formula  case  functional  remark  minimum Mg-Ir distance from the solute [angstrom]  Bader charge of the Mg solute [e]  Mg solute Voronoi volume [Å^3]
Mg at the Ir(111)/α-Al2O3(0001) coincidence interface with Al-terminated α-Al2O3  most energetically favourable site, 1 impurity atom per 0.77 nm², cell matching 3:1, misorientation 30°, strain on Al2O3 -1.1%/-1.1%  DFT-r2SCAN  an idealized interface, with no sites tried inside the Al2O3  2.67  1.65  14.0